Calculated properties

| formula | system | method | remark | result |
|---|---|---|---|---|
| gaseous RuCpMe | name: (cyclopentadienyl)(methyl)ruthenium | ωB97M-V//ωB97X-D3(BJ) | a ground state's spin is unsure | Ru 4d character of the added electron's orbital in the geometry-optimised anion 66 %; C 2p character of the added electron's orbital in the geometry-optimised anion 28 %; fraction of the relaxed anion's excess-electron orbital outside the occupied free-atom shells 4 %; √⟨r²⟩ of the excess-electron orbital at the anion's equilibrium structure 1.8 angstrom |
| gaseous RuF(CO)3 | name: tricarbonylfluororuthenium | ωB97M-V//ωB97X-D3(BJ) | - | Ru 4d character of the added electron's orbital in the geometry-optimised anion 66 %; C 2p character of the added electron's orbital in the geometry-optimised anion 11 %; O 2p character of the added electron's orbital in the geometry-optimised anion 9 %; C 2s character of the added electron's orbital in the geometry-optimised anion 5 %; √⟨r²⟩ of the excess-electron orbital at the anion's equilibrium structure 1.6 angstrom |
| gaseous RuH2F | name: fluorodihydridoruthenium | ωB97M-V//ωB97X-D3(BJ) | - | Ru 4d character of the added electron's orbital in the geometry-optimised anion 64 %; Ru 5s character of the added electron's orbital in the geometry-optimised anion 30 %; F 2p character of the added electron's orbital in the geometry-optimised anion 4 %; √⟨r²⟩ of the excess-electron orbital at the anion's equilibrium structure 1.5 angstrom |
| gaseous RuF3Cl | name: chlorotrifluororuthenium | ωB97M-V//ωB97X-D3(BJ) | - | Ru 4d character of the added electron's orbital in the geometry-optimised anion 79 %; Ru 5s character of the added electron's orbital in the geometry-optimised anion 12 %; F 2p character of the added electron's orbital in the geometry-optimised anion 6 %; √⟨r²⟩ of the excess-electron orbital at the anion's equilibrium structure 1.2 angstrom |